Simulation summary

- Al2PAs [R3m, #160]: PBE+D3(BJ) hole mass (harmonic mean over directions) 0.290 m_e
- Mg5ZnO6 [C2/m, #12], +2.4% biaxial strain parallel to (001): PBE+D3 (remark: doubtful) hole mass (harmonic mean over directions) 2.117 m_e
- WPbSi2O8 [Pm]: PBE hole mass (harmonic mean over directions) 0.819 m_e
- Hf3Si3N8 [P-6, #174], lattice fixed to that of Ge3Si3N8: PBE hole mass (harmonic mean over directions) 0.756 m_e
- TaVNb2O10 [Cm, #8], at p = 2.5 GPa: PBEsol hole mass (harmonic mean over directions) 2.245 m_e
- LiInTe2 [I-42d], on the lattice of LiGaTe2: PBEsol hole mass (harmonic mean over directions) 0.315 m_e, shear modulus (Hill average) 8.63 GPa, Young's modulus (Hill average) 24.16 GPa, elastic constant C11 48.49 GPa, elastic constant C12 32.87 GPa
- La2ScAlO6 [P-6m2]: mBJ hole mass (harmonic mean over directions) 2.801 m_e
- Mo4S7Se [P3m1, #156]: GFN1-xTB (tight binding) (remark: doubtful: it relaxed to a cell whose proportions differ from the given one's by over 8%) hole mass (harmonic mean over directions) 1.097 m_e
- Ga3TeSe2 [Cm], -3.6% biaxial strain in the (001) plane, other dimensions held: PBE+D3(BJ) hole mass (harmonic mean over directions) 0.175 m_e, energy relative to the unstrained cell 19.17 meV/atom, mean in-plane stress, positive in tension -3.467 GPa
- BaSrHf2O6 [P4/mmm, #123], uniaxial [110] strain of +1%: PBE (remark: doubtful) hole mass (harmonic mean over directions) 1.298 m_e
- Sn2GeSiO8 [I-4, #82]: PBE (remark: doubtful) hole mass (harmonic mean over directions) 8.079 m_e
- Ga4Se3S [P-6m2]: GLLB-SC hole mass (harmonic mean over directions) 0.324 m_e
- Ga2AlN3 [P3m1, #156], shear strain of +4.5% between the [1-100] and [0001] directions: WC hole mass (harmonic mean over directions) 0.456 m_e
- In2O3 [Pbca]: r2SCAN hole mass (harmonic mean over directions) 2.159 m_e
- HZO [R-3m, #166]: PBE hole mass (harmonic mean over directions) 0.718 m_e
- LaSc5Al2O12 [Cm, #8]: PBEsol hole mass (harmonic mean over directions) 2.186 m_e
- MgSc6HfO12 [C2]: r2SCAN hole mass (harmonic mean over directions) 3.008 m_e
- Sn2Ge3Si3 [Cm, #8]: GLLB-SC hole mass (harmonic mean over directions) 0.107 m_e
- Sr2ZrTiO6 [Fm-3m, #225]: SCAN hole mass (harmonic mean over directions) 1.266 m_e
- In5Al2P2As5 [R3m], -1% uniaxial strain along [0001]: PBEsol (remark: doubtful: the gap is so narrow that the bands may be inverted) hole mass (harmonic mean over directions) 0.079 m_e
- RuIn3 [P4_2/mnm, #136], uniaxial [001] strain of +3%: r2SCAN hole mass (harmonic mean over directions) 0.324 m_e, energy relative to the unstrained cell 5.034 meV/atom, uniaxial stress, positive in tension 2.459 GPa
- SnO2 [P63/mmc]: PBE+D3(BJ) (remark: doubtful) hole mass (harmonic mean over directions) 2.932 m_e
- Mg2GeSiO6 [R3, #146]: PBEsol hole mass (harmonic mean over directions) 2.250 m_e
- Sc3InN4 [R-3m, #166]: WC hole mass (harmonic mean over directions) 0.396 m_e